Calculations on a freestanding sheet of HfSeTe (isotropic in-plane strain of +1.2%) with RPBE yield an E_vac − E_CBM of 4.5 eV.
Calculations on a freestanding sheet of ordered Sn0.5Ge0.5S2 (uniaxial strain of +1% in the sheet plane, transverse to the shortest primitive vector) with HSEsol yield an E_vac − E_CBM of 5.5 eV.
With PW91, we obtain for a sheet of AgP2BiSe6 (remark: doubtful) an E_vac − E_CBM of 4.3 eV.
With PBE0@PBE, we obtain for a freestanding sheet of BiSb3S6 (in-plane uniaxial ε = +2%, ⊥ shortest lattice translation, other dimensions kept constant) (remark: doubtful) an E_vac − E_CBM of 3.3 eV.
Calculations on a freestanding sheet of zirconium sulfide (ZrS2) (+4% uniaxial strain along the shortest lattice vector, other dimensions fixed) with r²SCAN+rVV10 yield an E_vac − E_CBM of 5.2 eV.
Calculations on a freestanding sheet of Ge2SbAlS5 (isotropic in-plane strain of +0.8%) with RPBE (remark: doubtful) yield an E_vac − E_CBM of 4.0 eV.
With DFT-HSE06, we obtain for a freestanding sheet of NbOI2 an E_vac − E_CBM of 4.0 eV.
With HSE06@PBE, we obtain for a freestanding sheet of SnBiSbTe4 (remark: doubtful) an E_vac − E_CBM of 4.1 eV.
With HSEsol, we obtain for a freestanding sheet of ordered SnSe0.5S0.5 an E_vac − E_CBM of 3.1 eV.
Calculations on a freestanding sheet of zinc aluminum selenide (ZnAl2Se4) (lattice fixed to that of ZnAl2S4) with DFT-PBEsol yield an E_vac − E_CBM of 3.6 eV.
With HSE06@PBE, we obtain for a freestanding sheet of NbS2Br2 an E_vac − E_CBM of 3.4 eV.
With HSEsol, we obtain for a freestanding sheet of TiSSe an E_vac − E_CBM of 5.5 eV.
With HSE06@PBE, we obtain for a freestanding sheet of ordered InSe0.5S0.5 (remark: doubtful) an E_vac − E_CBM of 4.5 eV.
With DFT-PBE, we obtain for a freestanding sheet of ordered W0.5Mo0.5S2 (isotropic in-plane strain of -0.5%) an E_vac − E_CBM of 4.0 eV.
With DFT (LDA), we obtain for a freestanding sheet of Ge2NCl an E_vac − E_CBM of 4.3 eV.
With HSE06@PBE, we obtain for a sheet of CdCaCl4 an E_vac − E_CBM of 3.7 eV.
With WC, we obtain for a freestanding sheet of tin oxide (SnO) (uniaxially strained by +0.5% along a shortest lattice vector) an E_vac − E_CBM of 2.3 eV.
Calculations on a sheet of ScAsSe2Te with DFT-PBEsol (remark: doubtful) yield an E_vac − E_CBM of 4.3 eV.
With DFT-PBE, we obtain for a freestanding sheet of SnGePCl (isotropic in-plane strain of +1.5%) an E_vac − E_CBM of 4.4 eV.
With optB88-vdW, we obtain for a freestanding sheet of lead selenide (PbSe) (isotropic in-plane strain of +2.4%) an E_vac − E_CBM of 3.4 eV.
Calculations on a freestanding sheet of platinum telluride (PtTe2) with WC yield an E_vac − E_CBM of 4.1 eV.
With DFT-PBEsol, we obtain for a sheet of GaSe an E_vac − E_CBM of 3.7 eV.
With DFT-PBEsol, we obtain for a freestanding sheet of tin nickel bromide (SnNiBr4) an E_vac − E_CBM of 5.4 eV.
With PW91+SOC, we obtain for a sheet of Zn2PCl (remark: doubtful) an E_vac − E_CBM of 4.1 eV.